Computed values

tantalum disulfide, two-dimensional structure, +2% biaxial strain in its plane | DFT-PBEsol (remark: without LO-TO splitting) | highest zone-center phonon: 388 cm-1
PbGeBr₆ [P312, #149] | rev-vdW-DF2 (remark: without LO-TO splitting) | highest zone-center phonon: 205 cm-1
SrHfP2 [R-3m], at 0.5 GPa | SevenNet-l3i5 (machine-learned potential) (remark: without LO-TO splitting) | highest zone-center phonon: 305 cm-1
YNiBi [F4̄3m, #216], on the lattice of YPdBi | vdW-DF2 (remark: without LO-TO splitting) | highest zone-center phonon: 129 cm-1
nickel monoaluminide [R3̄m, #166], +1.6% biaxial strain in the (0001) plane, other dimensions held | PET-OMat-S (machine-learned potential) (remark: without LO-TO splitting) | highest zone-center phonon: 323 cm-1
cubic lithium bismuthide | DFT-PBEsol (remark: without LO-TO splitting) | highest zone-center phonon: 323 cm-1
cubic perovskite strontium hafnate | MACE-MPA-0 (machine-learned potential) (remark: without LO-TO splitting) | highest zone-center phonon: 569 cm-1
B20 cobalt monogermanide | DFT-r2SCAN (remark: without LO-TO splitting) | highest zone-center phonon: 301 cm-1